{"compound": "a-InGaZnO4 at a low density of 5.24 g/cm³", "system": "O atom (bonded to 1 In, 1 Ga and 2 Zn; 3.78 Å from the defect) at interstitial H (charge -1; as a hydroxyl; nearest metals Ga at 2.3 Å, Zn at 2.6 Å, Ga at 2.7 Å, Ga at 3.0 Å and In at 3.6 Å)", "method": "HSE06 on r²SCAN geometries", "remark": "such values missed their lab check; a learned potential made the glass; metals trap two of the electrons, and in HSE06 such forms are almost never as stable as charge +1", "¹⁷O quadrupole coupling constant (C_Q) [MHz]": 3.11}